## intermetallic W2Rh3Co3 (Amm2, No. 38)
DFT (PBE) results
net moment: 0.20 μB/atom

## Cs3CuF5 (P4/mbm)
DFT (PBEsol) results
net moment: 0.11 μB/atom

## tungsten iron boride (WFe2B3) (C2/m, No. 12)
DFT (r2SCAN) results
net moment: 0.71 μB/atom

## manganese cobalt germanide (MnCoGe) (P6_3/mmc, No. 194)
DFT (LDA) results
net moment: 0.87 μB/atom
experiment: saturation moment per atom 0.92 μB (Ni2In type, approximate)

## Heusler VNi2Sn (Fm-3m)
DFT (PBE) results
remark: not the ground state
net moment: 0.19 μB/atom

## VFeSb (F-43m), on the lattice of NbFeSb
DFT (PBE) results
net moment: 0.00 μB/atom

## SrAgMnAs2 (I-4m2)
LAK results
net moment: 0.80 μB/atom

## hafnium vanadium titanium nitride (Hf2VTiN4) (Cmmm, No. 65), constrained to the Hf2ZrTiN4 lattice
DFT (PBE) results
remark: doubtful
net moment: 0.14 μB/atom

## intermetallic MnFePt6 (P4/mmm, No. 123), +1.6% (100) biaxial strain
SCAN results
net moment: 1.16 μB/atom

## intermetallic PdCo5 (P-6m2, No. 187), +1.2% (11-20) biaxial strain
DFT (LDA) results
net moment: 1.42 μB/atom

## Ti2PdCoCa6O12 (R32, No. 155)
DFT (PBE) results
remark: doubtful: a missing or small moment may come from starting with too little spin, or none
net moment: 0.15 μB/atom

## B2 RhFe (Pm-3m)
WC results
net moment: 2.12 μB/atom
experiment: saturation moment per atom 1.85 μB (CsCl-type, polycrystal, 52.0 at.% Rh; high-temperature ferromagnetic phase, extrapolated to 0 K, magnetization)